Calculated properties

compound  case  method  remark  result
amorphous mixed oxide of indium, gallium and zinc in the atomic proportions 1:4:1  O atom (bonded to 3 In and 1 Ga; 2.83 Å from the defect) at an O vacancy (charge 0; the missing O was bonded to 2 Ga; nearest metals Ga at 1.7 Å, Ga at 1.7 Å, Zn at 2.7 Å, Ga at 2.9 Å and Zn at 3.1 Å)  HSE06 on r2SCAN geometries  such values missed their lab check; a learned potential made the glass  ¹⁷O NMR quadrupolar coupling parameter C_Q 2.36 MHz
amorphous In-Ga oxide (In:Ga = 2:1)  O atom (bonded to 2 In and 2 Ga; 3.64 Å from the defect) at an O vacancy (charge 0; the missing O was bonded to 1 In and 2 Ga; nearest metals In at 1.8 Å, Ga at 1.8 Å, Ga at 2.7 Å, Ga at 3.0 Å and In at 3.6 Å)  HSE06 on r2SCAN geometries  such values missed their lab check; a learned potential made the glass; the structure isn't a minimum in HSE06; it may ionize in a larger cell  ¹⁷O NMR quadrupolar coupling parameter C_Q 1.56 MHz
amorphous GaZnO_x (Ga/Zn = 5/1)  O atom (bonded to 2 Ga and 1 Zn; 2.96 Å from the defect) at an O vacancy (charge 0; the missing O was bonded to 3 Ga; nearest metals Ga at 1.6 Å, Ga at 1.6 Å, Ga at 2.9 Å, Zn at 3.7 Å and Ga at 3.7 Å)  HSE06 on r2SCAN geometries  such values missed their lab check; a learned potential made the glass  ¹⁷O NMR quadrupolar coupling parameter C_Q 5.19 MHz
amorphous In-Ga oxide (In:Ga = 1:5)  O atom (bonded to 1 In and 2 Ga; 2.51 Å from the defect) at an O vacancy (charge +2; the missing O was bonded to 1 In and 2 Ga; nearest metals Ga at 2.4 Å, Ga at 2.6 Å, In at 2.6 Å, In at 3.0 Å and Ga at 3.1 Å)  LAK on r2SCAN geometries  such values missed their lab check; a learned potential made the glass; includes a lasting rearrangement of the glass  ¹⁷O NMR quadrupolar coupling parameter C_Q 5.09 MHz
amorphous mixed oxide of indium, gallium and zinc in the atomic proportions 3:2:1  O atom (bonded to 2 In, 1 Ga and 1 Zn; to 1 In, 1 Ga and 1 Zn without the defect; 3.86 Å from the defect) at an O vacancy (charge +2; the missing O was bonded to 1 In, 1 Ga and 1 Zn; nearest metals In at 2.2 Å, Ga at 2.5 Å, Zn at 2.7 Å, Zn at 2.7 Å and In at 3.5 Å)  r2SCAN meta-GGA  such values missed their lab check; a learned potential made the glass  ¹⁷O NMR quadrupolar coupling parameter C_Q -3.80 MHz; η_Q 0.55
amorphous InGaO_x (In/Ga = 3/1)  O atom (bonded to 3 In; 2.56 Å from the defect) at interstitial H (charge -1; as H on metal; nearest metals In at 1.8 Å, In at 1.9 Å, Ga at 2.8 Å, In at 3.1 Å and In at 3.4 Å)  r2SCAN meta-GGA  such values missed their lab check; a learned potential made the glass; usually not the lowest form at this charge  ¹⁷O NMR quadrupolar coupling parameter C_Q 3.16 MHz; η_Q 0.89
amorphous mixed oxide of indium, gallium and zinc in the atomic proportions 1:2:1  O atom (bonded to 1 In and 2 Ga; 2.88 Å from the defect) at an O vacancy holding two H (charge 0; as two H on metals; the missing O was bonded to 2 Ga and 1 Zn; nearest metals Ga at 1.7 Å, Zn at 2.6 Å, Ga at 2.6 Å, Ga at 3.1 Å and Ga at 3.1 Å)  HSE06 on r2SCAN geometries  such values missed their lab check; a learned potential made the glass; includes a lasting rearrangement of the glass  ¹⁷O NMR quadrupolar coupling parameter C_Q 5.47 MHz
amorphous mixed oxide of indium, gallium and zinc in the atomic proportions 4:1:1  O atom (bonded to 3 In; 3.15 Å from the defect) at an O vacancy (charge +2; the missing O was bonded to 4 In; nearest metals In at 2.2 Å, In at 2.5 Å, In at 2.5 Å, In at 2.6 Å and In at 3.1 Å)  r2SCAN meta-GGA  such values missed their lab check; a learned potential made the glass  ¹⁷O NMR quadrupolar coupling parameter C_Q 4.21 MHz; η_Q 0.35